Computed values

Ir2SnB2 [I4/mmm] / DFT-LDA (remark: doubtful: it includes the strain energy of another functional's geometry) / energy of formation: -0.10 eV/atom